HSEsol run on ordered Mg0.5Cd0.5Te in P3m1, No. 156, Bi_Te (next to 3 Cd and 1 Mg), substitution level 1/18 (remark: doubtful) finished: net spin moment of the cell = 1 μB
RPBE+D3 run on ordered Ge0.5Si2.5N4 in Pm, No. 6, V_Si^× (site 4 of 5), simulation box of 28 atoms finished: net spin moment of the cell = 4 μB, largest spin moment on one atom = 0.634 μB